Simulation summary

intermediate in the gas-phase ligand-exchange reaction IrCl3 + SiH2Cl2 → IrHCl2 + SiHCl3, triplet, whose only reacting bonds are the old Ir-Cl and the new Ir-H / PBE0-D3(BJ)//ωB97X-D3(BJ) (remark: not checked against measurements; strong spin-orbit coupling is left out) / enthalpy relative to the separated reactants at 298 K -116.7 kJ/mol
dissociation of adsorbed CH3CH2I into adsorbed CH2CH2I and H on the Ru(0001) surface precovered with 1.9 MeCp ligands per nm², supercell area of 1.59 nm² / optB88-vdW//rev-vdW-DF2 (remark: the same calculation in rev-vdW-DF2 missed its lab check on clean surfaces' barriers; the saddle is mainly another motion than the bond's breaking; further bonds break past the saddle; the top lies below the separated reactants or products) / ETS − EIS, with the adsorbed reactant as initial state 0.05 eV
otherwise clean Si0.5Ge0.5(001)-(2×1) coherently strained to Si (−2.0% strain), reaction SbH* → Sb* + H* (decomposition of an adsorbed fragment; the group's H moves to a surface Si atom that is two bonds from its site) bridging the two atoms of one dimer (Si and Si), 2.36 nm² supercell / r2SCAN+rVV10 (remark: one random arrangement of the alloy) / d(H–Si) at the TS (bond formed) 1.70 angstrom / TS bond length of the Sb–H bond that is cleaved 2.20 angstrom / lower bound on the imaginary frequency of the transition state 490 cm-1
diamond(111), with one H on each top C atom, after adsorbing 6.8 HF per nm², 0.88 nm² supercell / r2SCAN+rVV10 (remark: a rebuilt layer, which a real surface needn't reach; from a provisional projection) / mean H-F ICOHP for added H bonded to 1 F -8.93 eV / ⟨ICOBI⟩(H–F), added H, CN_F = 1 0.61
Si(100)-(2×1), with one NH2 and one H on each dimer, and every NH2 on the same side of the row, band of the wag of CH2 bonded to C and N (mixed with the umbrella of CH3 bonded to C; 3 modes per cell) at the reacting site after the step N-H* + Hf(NEtMe)4 → N-Hf(NEtMe)3* + HNEtMe, 1.2 nm² cell / rev-vdW-DF2 (remark: the product may have lower forms) / mean harmonic wavenumber weighted by IR intensity 1336 cm-1
alpha-Al2O3 in R-3c, C_O-Y_Al complex, charge +1, spin 1/2, about C1 symmetry, nucleus: Al with 5 O at 1.84 to 1.99 Å and 1 C at 1.98 Å, 1.98 Å from the atom with the most spin / r2SCAN on HSE06 geometries (remark: a lower, rearranged state exists; the isotropic part lacks core polarization) / isotropic component of the aluminum-27 hyperfine interaction -37.5 MHz / b(²⁷Al) = (A∥ − A_iso)/2 0.66 MHz
Al(CH3)3* → Al(CH3)2* + CH3* on acac-precovered (2.5 nm⁻²) Al/Sc-terminated Al3Sc(111), 2.03 nm² cell, acac: acetylacetonate / r2SCAN+rVV10//rev-vdW-DF2 (remark: the same calculation in rev-vdW-DF2 missed its lab check on clean surfaces' barriers; the layer rearranges into a higher form than its reference, and a lower one may exist) / ETS − EIS, with the adsorbed reactant as initial state 0.59 eV / activation energy of the reverse reaction from the separately adsorbed products 1.10 eV / transition-state level on the energy profile, with the gas-phase reactant as zero -0.31 eV
AlN(10-10) with coadsorbed NH2 and H, one on each first-layer Al and N atom, respectively, surface N atom (bonded to 2 H, and to W of the adsorbate; 2.7 Å above the adsorbate-free surface's top heavy atom) beside reacted WF6 (split into F5H2NW (with NH2 from the slab, on N) and F (on Al)), adsorbate coverage of 1.08 per nm² / r2SCAN+rVV10 (remark: other products may be lower) / N–H bond length 1.01 angstrom / length of the N-W bond to the adsorbed species 1.95 angstrom